DFT results

With HSE06 on r²SCAN geometries, we obtain for Lu-substituted ZnO (P63mc, Zn-site dopant fraction 2.78%, dopant concentration 1.2×10²¹ cm⁻³) (regularly spaced neutral dopants, constrained to the pristine r2SCAN cell, no SO coupling) (remark: this method missed its lab check) a c-axis optical effective mass of the undoped host at the same electron density in the rigid-band approximation of 0.435 mₑ and a Drude effective mass transverse to the c axis of the dopant-free host with the same number of electrons in rigid bands of 0.453 mₑ. With r²SCAN+rVV10, we obtain for layered hexagonal AlN with Ge donors on 6.25% of the cation sublattice and compensating metal-site vacancies on 2.08% of it, flat layers imposed (no applied stress, one SQS realization with cell contents Al44Ge3N48) a mean q_B(Al) of 2.53 e, a mean q_B(Ge) of 2.16 e and a mean q_B(N) of -2.45 e. With ωB97X-D3(BJ), we obtain for gaseous AlCpMe2 (name: (cyclopentadienyl)dimethylaluminium) a ZPVE of 4.245 eV. With binary-encounter-Bethe (BEB) theory on Hartree-Fock orbitals with an ωB97M-V threshold, we obtain for gaseous Pt(CO)2(SMe2) (name: dicarbonyl(dimethyl sulfide)platinum) (remark: not checked against measurements; Hartree-Fock's electronic state may differ from DFT's) a maximum total ionisation cross section by electron impact of 20.3 Å² and an electron impact energy at maximum σ_ion of 80 eV. With r²SCAN, we obtain for wurtzite GaN with Lu on 41.7% of the cation sites (stress-free, one quasi-random Ga28Lu20N48 cell, single domain) (remark: not checked against measurements) an e33 of 1.77 C m⁻², an e31 of -0.55 C m⁻², an e15 of -0.25 C m⁻² and an e31,eff of a substrate-clamped thin film of -1.62 C m⁻². With rev-vdW-DF2, we obtain for Br in place of one Ir atom 2.2 Å below the Ir(111) surface a vertical offset of Br above the highest atoms of the clean substrate of -1.71 angstrom, an off-center displacement of Br of 0.48 angstrom, a Br–Ir nearest-neighbour distance of 2.51 angstrom, a QTAIM charge of Br of 0.10 e and a maximum displacement of the host atoms of 0.19 angstrom. Calculations on MoO2Cl2 adsorbed on a full inhibitor layer of trimethoxy(propyl)silane (bound by Si(nPr)(OMe)3 + H* → SiC5H13O2* + CH4O; 2.5 per nm²) on non-crystalline HfO2 with 6.7 surface OH groups per square nanometer (surface cell area 1.19 nm², p = 10 Pa) with transition-state theory on HSE06-D3(BJ)//r²SCAN+rVV10 (remark: not checked against measurements; one patch of a glass that a learned potential made; with estimated vibrations) yield a log10 of the fractional coverage of physisorbed or chemisorbed intact molecules in equilibrium with the gas at 400 °C, not counting reactions of -9.7. With GGA-PBEsol, we obtain for Mo at the [1-100](11-24) STGB in hcp Ru (tilt axis [1-100], boundary plane (11-24)) (one impurity atom per 0.65 nm²) (remark: only its sign in r2SCAN was checked against measurements) a Rice-Wang strengthening energy per solute atom (positive = strengthening, negative = embrittling), solute in its most stable site on either fracture surface of -0.08 eV. With GGA-PBEsol, we obtain for yttrium and tantalum co-doped tetragonal-phase Hf0.5Zr0.5O2 (P42/nmc), at 6.25% and 6.25% of cation sites, respectively (no applied stress, one SQS realization with cell contents Hf14Zr14Y2Ta2O64) (remark: the same calculation in r2SCAN+rVV10 missed its lab check; linear only in small fields) a mean static dielectric constant at fixed strain of 60.0, a smallest eigenvalue of the static ε_r tensor at zero strain change of 21.6, a middle eigenvalue of the static dielectric tensor at fixed strain of 68.9 and a highest principal component of the static clamped-strain permittivity of 89.4. Calculations on an In atom (bonded to 6 O; 2.92 Å from the defect) at interstitial H (charge -1; as a hydroxyl; nearest metals Zn at 2.5 Å, Zn at 2.6 Å, In at 2.6 Å, In at 2.8 Å and Ga at 2.9 Å) in a-InGaZnO4 with r²SCAN (remark: such values missed their lab check, which had only other elements; a learned potential made the glass; metals trap two of the electrons, and in HSE06 such forms are almost never as stable as charge +1; includes a lasting rearrangement of the glass) yield an indium-115 quadrupolar coupling C_Q of 134 MHz and an asymmetry parameter η of the electric field gradient tensor of 0.57. Calculations on CpH adsorbed on bare Mo(110) (coverage 0.89 per nm², intact) with vdW-DF2 (remark: the same calculation in r2SCAN+rVV10 missed its lab check) yield a binding energy to the surface (negative if bound) of -1.13 eV. With ωB97M-V/SMD//B3LYP-D4, we obtain for aqueous-phase hydrolytic Si–F bond scission facilitated by HF in the SiH2(SiH3)–F cluster representing a halogen-etched Si surface (associative attack at 1 molar etchant, with 3 more water molecules included explicitly) (remark: this method missed its lab check; no saddle was found, so a constrained structure stands in for it) a G_rel of the 1st TS (forming Si–O bond, 25 °C, zero at separated reactants) of 36.9 kJ mol⁻¹. Calculations on a free-standing (001) film of 6 cation layers cut from monoclinic (P21/c) Hf0.5Zr0.5O2 (Hf and Zr in alternate planes, with 1 NH3 taken up on each face per 27 Å² cell) with PBEsol on r²SCAN+rVV10 geometries (remark: not checked against measurements) yield a surface energy (mean of both faces, relative to the crystal and free NH3 at 0 K) of 0.73 J/m^2, an excess energy over the bulk monoclinic (P21/c) polymorph and free NH3 molecules at 0 K of 201.5 meV per cation, a relative energy of the parent bulk polymorph, referenced to bulk monoclinic P21/c of 0.1 meV per cation and an adsorption energy per NH3 relative to the bare film (negative if favorable) of -1.480 eV. With r²SCAN, we obtain for the recoil ejection of F from the surface of Si(111), with one H on each top Si atom, then modified (added HF: 0.9 per nm²) (kick along the outward normal to the F atom, which has 1 F-Si bond to the surface and is outermost, 1.15 nm² cell at 0 K) (remark: this method missed its lab check on differences between elements' cohesive energies) an energy required to fully detach neutral F without re-optimisation of any atomic positions of 5.83 eV. With DD-PBE0 on HSE06 geometries, we obtain for the H_i-V_N associate in 2H-aluminium nitride (charge -1, spin 1/2, about C1 symmetry, nucleus: Al with 3 N at 1.90 to 1.92 Å, with the most spin) a ²⁷Al C_Q of -3.32 MHz and a spin-up minus spin-down electron count in the atom's Voronoi cell of 0.181 electrons. Calculations on Mg_Ga at the ISF on the (111) plane in GaSb (gallium(III) antimonide) (F-43m, #216) (in the q = -1 charge state) with r²SCAN yield a Q_Bader(Mg), site nearest the fault plane of 1.54 e, a distance between magnesium and its closest atom, for Mg on the site nearest the fault plane of 2.748 angstrom, a Bader charge on Mg in the bulk-like region far from the fault of 1.54 e and a Mg nearest-neighbour distance far from the fault plane of 2.738 angstrom. Calculations on Zn at the Σ3 (112)[1-10] symmetric tilt grain boundary in fcc Cu (1.6 solute atoms per nm²) with RPBE (remark: the same calculation in r2SCAN missed its lab check) yield a minimum segregation energy over all sites, relative to the most stable bulk Cu site (negative if bound) of -0.06 eV. With RPBE//rev-vdW-DF2, we obtain for the reaction 1/2 [RhCl(PF3)2]2(g) + 1/4 N2H4(g) → Rh(s) + 2 PF3(g) + 1/4 N2(g) + HCl(g) (remark: this method missed its lab check, putting depositions too far uphill) a ΔE_rxn (electronic) of 0.81 eV, a free energy change of the reaction at 200 °C, 1 bar of each gas of -1.29 eV, a free energy change of the reaction at 300 °C, 1 bar of each gas of -1.67 eV and a free energy change of the reaction at 400 °C, 1 bar of each gas of -2.04 eV. With PBEsol (partly with r²SCAN force constants) + T-matrix and Boltzmann transport, we obtain for C on O's site in α-Al2O3 (R-3c) (charge +4, C relaxed off the site, like an interstitial beside a vacancy, no free-carrier scattering, 1e20 defects/cm³, averaged over directions) (remark: the same calculation in r2SCAN missed its lab check on dopants that give free carriers; the defect's scattering is probably a little low) a suppression of the phonon thermal conductivity at 300 K of 35 % and a defect-induced thermal resistivity at 300 K of 15 m K/kW. With PBEsol ΔSCF on r²SCAN+rVV10 geometries, we obtain for an O atom (in a molecule with no bond to the surface; bonded to C and Si; one of 3 alike) of intact adsorbed Si(nPr)(OMe)3 on amorphous SiO2 surface with Si-CH3 species at an areal density of 4.1 nm⁻² (at a coverage of 0.69/nm²) (remark: not checked against measurements; one small patch, and a learned potential made the glass) a core-level O 1s binding-energy shift (relative to O bonded to C and Si in gaseous Si(nPr)(OMe)3) of -0.65 eV. With PBE0-D3(BJ)//ωB97X-D3(BJ), we obtain for the gas-phase abstraction Ru(cymene)(tmm) + OH → Ru(cyclo[C(CH(CH2)(CH3))CHCHC(CH3)CHCH])(tmm) + H2O (cymene: p-cymene, tmm: trimethylenemethane) (remark: the same calculation in ωB97M-V missed its lab check on activation energies) a 298 K activation enthalpy for the doublet channel measured from the separated-reactant asymptote of -17.5 kJ mol⁻¹. Calculations on the gas-phase dissociative ionization e⁻ + Mg(OH)(OiPr) → Mg(OH) + OiPr⁺ (rearranged) + 2 e⁻ with B2GP-PLYP-D3(BJ)//ωB97X-D3(BJ) (remark: not checked against measurements) yield a thermodynamic threshold (T = 0 K) of 9.71 eV. Calculations on gaseous CoCl2Br (name: bromodichlorocobalt) with ωB97M-V without VV10//ωB97X-D3(BJ) yield a dipole moment of 0.36 D. With r²SCAN + SOC + Boltzmann transport with a constant mean free path, we obtain for FeTaP (Pnma, #62) (r²SCAN meta-GGA geometry, axes labelled c, a, b from longest to shortest) (remark: not checked against measurements) a transverse orbital magnetoresistance Δρ/ρ at Bλ = 100 T nm (averaged over three axes) of 1.5 %, a transverse orbital magnetoresistance Δρ/ρ at Bλ = 1000 T nm (averaged over three axes) of 57 %, a longitudinal orbital MR ratio [ρ(B) − ρ(0)]/ρ(0) at Bℓ = 100 T nm, three-axis mean of 0.46 % and a longitudinal orbital MR ratio [ρ(B) − ρ(0)]/ρ(0) at Bℓ = 1000 T nm, three-axis mean of 11 %.